{"formula": "ZnAgCu", "sg": "P3m1, trigonal", "xc": "DFT-HSE06", "density of states within about 0.2 eV of the Fermi energy [states/eV per atom]": 0.226, "⟨v_F⟩ [10⁵ m/s]": 13.56}
{"formula": "thortveitite-type Sc₂Ge₂O₇", "case": "(100) biaxial strain, ε = +1.5%", "xc": "MS1", "E_strain [meV/atom]": 3.531, "mean biaxial stress (tension positive) [GPa]": 3.539}
{"formula": "W₂TiMoSe₈", "sg": "P3m1, trigonal", "xc": "vdW-DF-cx", "remark": "doubtful: it includes the strain energy of another functional's geometry", "enthalpy of formation [eV atom⁻¹]": -0.7}
{"formula": "BaGe₂O₅", "sg": "C2/c, monoclinic", "xc": "optB88-vdW", "electron band mass [m0]": 0.33}
{"formula": "FePd₃", "sg": "I4/mmm, tetragonal", "xc": "EAM (force field)", "average volume per atom [Å3/atom]": 14}
{"formula": "Sc₃RuAg₂", "sg": "P4/mmm, tetragonal", "xc": "DFT-PBEsol", "density of states within about 0.2 eV of the Fermi energy [states/eV per atom]": 0.702, "polycrystalline shear modulus in the Voigt-Reuss-Hill approximation [GPa]": 42.46, "aggregate Young's modulus Y (VRH) [GPa]": 112.5, "second-order elastic constant C11 [GPa]": 165.5, "second-order elastic constant C12 [GPa]": 82.04, "second-order elastic constant C13 [GPa]": 84.59}
{"formula": "Ta₄CN₃", "sg": "Cmm2, orthorhombic", "xc": "PET-OMat-S (machine-learned potential)", "polycrystalline shear modulus in the Voigt-Reuss-Hill approximation [GPa]": 208.4, "aggregate Young's modulus Y (VRH) [GPa]": 516.3, "Poisson's ratio ν_H in the Hill approximation": 0.238, "speed of sound (longitudinal, polycrystalline) [km s⁻¹]": 6.453, "polycrystalline transverse sound velocity [km s⁻¹]": 3.782, "Debye temperature Θ_D from the average sound velocity [K]": 560.0}
{"formula": "MoSnS2Se2", "sg": "Pm", "xc": "rVV10", "average volume per atom [Å3/atom]": 24}